Computed values

The initial uptake of bis(ethylcyclopentadienyl)ruthenium after the inhibitor pyridine (100 Pa; a full layer wherever it stays) on adsorbate-free Mo(110) against model SiOCH (methylated a-SiO2, 2.8 Si-bound CH3 and 1.4 OH per square nanometre) (precursor at 10 Pa) was studied in transition-state theory on r2SCAN+rVV10 (no better than guessing on published processes) (remark: this method missed its lab check on sticking probabilities; first steps on ideal surfaces, not a film's selectivity; one patch of a glass that a learned potential made; the limits are for a further step that takes 1 s or no time; the slab may have a lower form; this approach missed its lab check on selectivity; uptake on Mo(110) may be too high; uptake on SiOCH may be too high), where its lower bound on the base-10 logarithm of the uptake rate on Mo(110) relative to SiOCH at 150 °C equals 1.5 and its upper bound of log_10(r_Mo(110)/r_SiOCH), r = uptake rate, at 150 °C equals 5.5.